Computed values

hexagonal Rh (space group P6$_{3}$/mmc), (0001) plane strained biaxially by +2%, remaining dimensions unchanged | r2SCAN | phonon-induced electrical resistivity parallel to the basal plane at 300 K 10.70 μΩ cm | c-axis ρ$_{e}$-ph at 300 K 9.757 μΩ cm | electron-phonon coupling constant λ 0.525 | electron mean free path at 300 K 4.532 nm [experiment: unstrained Rh (Fm-3m): resistivity = 4.3 μΩ cm (polycrystal, 273.2 K), resistivity = 4.3 μΩ cm (273 K, residual resistivity subtracted), electron–phonon coupling constant = 0.27 (empirical, from tunnelling, Tc and specific heat)]
tetragonal ZrMg$_{3}$ (space group P4/mmm) | r2SCAN | phonon-induced electrical resistivity parallel to the basal plane at 300 K 11.46 μΩ cm | c-axis ρ$_{e}$-ph at 300 K 35.73 μΩ cm | electron-phonon coupling constant λ 0.293 | electron mean free path at 300 K 11.53 nm
rhombohedral NbTi$_{3}$C$_{4}$ (space group R$\bar{3}$m) | r2SCAN | phonon-induced electrical resistivity parallel to the basal plane at 300 K 22.80 μΩ cm | c-axis ρ$_{e}$-ph at 300 K 19.15 μΩ cm | electron-phonon coupling constant λ 0.473 | electron mean free path at 300 K 6.698 nm
YVB4 (space group P6/mmm) | r2SCAN | phonon-induced electrical resistivity parallel to the basal plane at 300 K 9.214 μΩ cm | c-axis ρ$_{e}$-ph at 300 K 22.21 μΩ cm | electron-phonon coupling constant λ 0.225 | electron mean free path at 300 K 16.64 nm
tetragonal AlAg (space group P4$_{2}$/mmc) | PBEsol | phonon-induced electrical resistivity parallel to the basal plane at 300 K 10.73 μΩ cm | c-axis ρ$_{e}$-ph at 300 K 7.661 μΩ cm | electron-phonon coupling constant λ 0.411 | electron mean free path at 300 K 11.92 nm
tetragonal TaTi$_{2}$Si$_{2}$ (space group P4/mbm) | r2SCAN | phonon-induced electrical resistivity parallel to the basal plane at 300 K 21.72 μΩ cm | c-axis ρ$_{e}$-ph at 300 K 13.84 μΩ cm | electron-phonon coupling constant λ 0.207 | electron mean free path at 300 K 10.26 nm
tetragonal Ti$_{2}$Zr$_{3}$Mg (space group P4/mmm) | r2SCAN | phonon-induced electrical resistivity parallel to the basal plane at 300 K 59.35 μΩ cm | c-axis ρ$_{e}$-ph at 300 K 110.2 μΩ cm | electron-phonon coupling constant λ 0.851 | electron mean free path at 300 K 2.458 nm
trigonal Al$_{2}$AgAu$_{2}$La (space group P$\bar{3}$m1) | r2SCAN | phonon-induced electrical resistivity parallel to the basal plane at 300 K 15.88 μΩ cm | c-axis ρ$_{e}$-ph at 300 K 67.58 μΩ cm | electron-phonon coupling constant λ 0.512 | electron mean free path at 300 K 7.284 nm
rhombohedral SnInCu (space group R$\bar{3}$m) | r2SCAN | phonon-induced electrical resistivity parallel to the basal plane at 300 K 8.616 μΩ cm | c-axis ρ$_{e}$-ph at 300 K 8.088 μΩ cm | electron-phonon coupling constant λ 0.400 | electron mean free path at 300 K 13.79 nm
tetragonal Ca$_{4}$GeAs (space group P4/mmm) | r2SCAN | phonon-induced electrical resistivity parallel to the basal plane at 300 K 64.60 μΩ cm | c-axis ρ$_{e}$-ph at 300 K 57.09 μΩ cm | electron-phonon coupling constant λ 0.340 | electron mean free path at 300 K 5.307 nm
tetragonal Ru$_{4}$ZrSi$_{3}$ (space group P4/mmm), lattice fixed to that of ZrRu$_{4}$Al$_{3}$ | PBEsol | phonon-induced electrical resistivity parallel to the basal plane at 300 K 52.28 μΩ cm | c-axis ρ$_{e}$-ph at 300 K 211.3 μΩ cm | electron-phonon coupling constant λ 0.453 | electron mean free path at 300 K 9.543 nm
hexagonal Cu$_{4}$PdSr (space group P$\bar{6}$m2) | r2SCAN | phonon-induced electrical resistivity parallel to the basal plane at 300 K 8.508 μΩ cm | c-axis ρ$_{e}$-ph at 300 K 8.444 μΩ cm | electron-phonon coupling constant λ 0.181 | electron mean free path at 300 K 20.87 nm
TaVN (space group P-3m1), on the lattice of TaNbN | r2SCAN | phonon-induced electrical resistivity parallel to the basal plane at 300 K 41.83 μΩ cm | c-axis ρ$_{e}$-ph at 300 K 42.41 μΩ cm | electron-phonon coupling constant λ 0.700 | electron mean free path at 300 K 2.909 nm
hexagonal Rh$_{3}$Ti (space group P6$_{3}$/mmc) | r2SCAN | phonon-induced electrical resistivity parallel to the basal plane at 300 K 21.54 μΩ cm | c-axis ρ$_{e}$-ph at 300 K 14.69 μΩ cm | electron-phonon coupling constant λ 0.487 | electron mean free path at 300 K 5.968 nm
trigonal VNb$_{3}$Si$_{2}$C$_{2}$ (space group P3m1) | r2SCAN | phonon-induced electrical resistivity parallel to the basal plane at 300 K 26.53 μΩ cm | c-axis ρ$_{e}$-ph at 300 K 18.42 μΩ cm | electron-phonon coupling constant λ 0.377 | electron mean free path at 300 K 7.909 nm
hexagonal InNb$_{4}$C$_{2}$O (space group P$\bar{6}$m2) | r2SCAN | phonon-induced electrical resistivity parallel to the basal plane at 300 K 33.13 μΩ cm | c-axis ρ$_{e}$-ph at 300 K 213.7 μΩ cm | electron-phonon coupling constant λ 0.846 | electron mean free path at 300 K 3.058 nm